DFT results

Q: What does r2SCAN+rVV10 give for the etch step HCl(g) → Cl (on 1 Ga) + H (on 1 P) (HCl splitting its H-Cl bond, starting over Ga and P) on clean GaP(110) surface (1.25 nm² surface cell) (remark: not checked against measurements; no saddle was found; the barrier from the intact adsorbed state is unknown)?
A: The activation barrier relative to the initial state is 0.00 eV.

Task: estimate the r2SCAN+rVV10 result for the reaction H* + H* → H2(g) (recombinative desorption) at facing atoms of two dimer rows (Ge-H and Sn-H) on hydrogen-covered germanium (001) 2×1 surface (2.56 nm² surface cell) (remark: this method missed its lab check on barriers).
Answer: barrier height 1.68 eV and reverse activation barrier measured from the adsorbed final state 0.37 eV

Task: estimate the HSE06-D3(BJ)//r2SCAN+rVV10 result for the etch step H(g) → H (on the site's own Si), with the surface's N-Si parted (the first reaction of H• near the Si-N back bond (to *NH) of (*N)2(*NH)SiF) on β-Si3N4(0001) with 6.0 × 10¹⁴ F/cm² and 6.0 × 10¹⁴ NH/cm² (1.50 nm² surface cell) (remark: this method missed its lab check on barriers; a lower path may exist; another bond may react more easily; semilocal DFT tends to lower or remove radicals' barriers; the saddle may be that of another motion).
Answer: activation barrier relative to the adsorbed reactants 1.67 eV, ΔE‡ measured from the separated reactants 1.64 eV, Ea (reverse) 0.29 eV and overall activation barrier ΔE‡ (largest uphill difference between any state and a subsequent one) 1.67 eV

Task: estimate the rev-vdW-DF2//r2SCAN+rVV10 result for the etch step (*O)2(*SiCl)SiCl + Cl(g) → (*O)2SiCl2 + *SiCl• (Cl• breaking the Si-Si dimer bond; O inserted in two of its back bonds) on Si(100)-(2×1) passivated with one Cl per dimer atom (two per dimer) (1.18 nm² surface cell) (remark: r2SCAN+rVV10 missed its lab check on barriers; a lower path may exist; semilocal DFT tends to lower or remove radicals' barriers).
Answer: activation barrier relative to the adsorbed state 0.29 eV

Task: estimate the rev-vdW-DF2//r2SCAN+rVV10 result for the reaction O-SnCl3* + NH3 → O-SnCl2(NH2)* + HCl (co-reactant's ligand exchange; following O-H* + SnCl4 → O-SnCl3* + HCl; the grafted Sn is bonded to one O of the surface) on (101)-oriented alpha-cristobalite SiO2 with a silanol number of 4.9 OH/nm2 (all single silanols) (1.63 nm² supercell) (remark: r2SCAN+rVV10 missed its lab check on barriers; a lower path may exist).
Answer: energy barrier relative to the adsorbed reactants 1.29 eV, E(TS) − E(separated reactants) 0.03 eV, E(TS) − E(adsorbed products) 0.05 eV and effective barrier with desorption included (largest climb from any state to a later one along the reaction path) 1.73 eV

Q: What does r2SCAN+rVV10 give for the reaction SnH2* → SnH* + H* (decomposition of an adsorbed fragment; the group's H moves to a surface Ge atom that is two bonds from its site) bridging the two atoms of one dimer (Ge and Ge) on Ge(001) 2×1 surface without co-adsorbates (2.56 nm² surface cell) (remark: this method missed its lab check on barriers)?
A: The barrier height is 0.47 eV and the energy barrier of the reverse step is 1.45 eV.

Q: What does HSE06-D3(BJ)//r2SCAN+rVV10 give for the ligand transfer Cl* + Sn(acac)2 → acac* + SnCl(acac), which hands acac to a top Cu atom (originally bonded to 3 Cl) on CuCl(110) (1.60 nm² surface cell) (remark: r2SCAN+rVV10 missed its lab check on barriers; a higher saddle may lie on the way; a lower path may exist; the saddle may be that of another motion; the whole slab distorted, so it may not be the real surface)?
A: The activation barrier relative to the adsorbed state is 1.68 eV, the energy of the TS referenced to the separated reactants is 0.26 eV and the reverse reaction barrier with the products still adsorbed is 0.61 eV.

Q: What does RPBE//r2SCAN+rVV10 give for the etch step (*O)2Si(OH)2 + H2O(g) → (*O)Si(OH)3 + *OH (H2O breaking the Si-O back bond, with a neighbouring group of the surface as the proton's relay; once the site has reacted with 1 H2O) on a-Si2N2O (1.7 NH2 nm⁻², 3.4 OH nm⁻², 3.4 NH nm⁻²) (Si center with Si-O distances of 1.60, 1.63, 1.63 and 1.63 Å before reaction, 1.63 Å bond cleaved, 1.18 nm² simulation cell) (remark: r2SCAN+rVV10 missed its lab check on barriers; its edge-sharing tetrahedra may be unusually reactive; one patch of a glass that a learned potential made; one site of one small amorphous model; the surface is metastable, as it has a lower form)?
A: The activation barrier relative to the adsorbed reactants is 1.24 eV, the ΔE‡ measured from the separated reactants is 0.81 eV, the backward barrier from a reaction intermediate is 1.21 eV and the overall activation barrier ΔE‡ (largest uphill difference between any state and a subsequent one) is 1.24 eV.

Q: What does r2SCAN+rVV10 give for the reaction O-H* + SiH2(NHtBu)2 → O-SiH2(NHtBu)* + tBuNH2 (first ligand exchange) on hydroxylated m-HfO2(-111) surface with 2.3 nm⁻² terminal and 2.3 nm⁻² bridging OH (1.31 nm² supercell) (remark: this method missed its lab check on barriers; a more strongly bound state lies off this path; the gas binds more strongly elsewhere, from where a barrier would be higher; the saddle may be that of another motion)?
A: The energy barrier relative to the adsorbed reactants is 0.36 eV.

Q: What does ωB97M-V//r2SCAN+rVV10 give for the reaction O-AlH2(NEtMe2)* + H2O → O-AlH(OH)(NEtMe2)* + H2 (co-reactant's ligand exchange; following O-H* + AlH3(NEtMe2) → O-AlH2(NEtMe2)* + H2; the grafted Al is bonded to one O and one OH of the surface) on α-phase Al2O3(0001) surface after hydroxylation, with an areal density of bridging OH of 15.3 nm⁻² (1.37 nm² surface cell) (remark: r2SCAN+rVV10 missed its lab check on barriers; other bonds change too)?
A: The activation barrier relative to the adsorbed state is 0.79 eV, the apparent barrier referenced to separated reactants is 0.12 eV and the reverse activation barrier measured from the adsorbed final state is 1.50 eV.

Q: What does ωB97M-V//r2SCAN+rVV10 give for the ligand transfer F* + TaCl5 → Cl* + TaFCl4, which hands Cl to a top Zn atom (originally bonded to 4 F and 1 O) on F-terminated wurtzite ZnO(10-10) with 11.9 F/nm² (1.34 nm² surface cell) (remark: r2SCAN+rVV10 missed its lab check on barriers; a higher saddle may lie on the way; a lower path may exist; the surface is metastable, as it has a lower form)?
A: The activation barrier relative to the adsorbed state is 0.28 eV, the energy of the TS referenced to the separated reactants is -1.51 eV and the reverse reaction barrier with the products still adsorbed is 0.60 eV.

Q: What does RPBE//r2SCAN+rVV10 give for the reaction N2H4(g) → N2H3* + H* (dissociative adsorption; N2H3 goes to the Al adatom and H to the N rest atom) at an adatom and the nearest rest atom (bare Al and bare N) on bare AlN(000-1)-2×2 surface with Al adatoms (1.00 nm² surface cell) (remark: r2SCAN+rVV10 missed its lab check on barriers)?
A: The activation barrier relative to the adsorbed state is 0.56 eV, the apparent barrier referenced to separated reactants is -0.98 eV and the energy barrier of the reverse step is 1.62 eV.